Computed values

the F-43m InSb host with tellurium incorporated at 6.25% of the antimony lattice positions (9.0×10²⁰ cm⁻³) (non-SOC calculation, ordered array of charge-neutral dopants, undoped r2SCAN+rVV10 cell parameters) was studied in HSE06 on r²SCAN geometries (remark: not checked against measurements; the sampled k-points may miss some valleys), where its EF relative to the CB edge equals 1.146 eV.
Within ωB97M-V/SMD//B3LYP-D4, the breaking of the Si-Ge bond in a cluster model of SiGe, Si(GeH3)3-GeH3, by HF with H3O⁺ participation in the aqueous phase (with 3 extra waters treated explicitly, 1 mol L⁻¹ preassembled etchant, direct pathway involving no adduct) (remark: this method missed its lab check) is found to have a ΔE_elec of the reactant complex vs. separated reactants of -29.2 kJ mol⁻¹, a TS ΔEel vs. isolated reactants (Si-F forming, Si-Ge breaking, 3 H transfers) of 82.6 kJ mol⁻¹ and a relative electronic energy of the product complex (separated reactants set to zero) of -70.6 kJ mol⁻¹.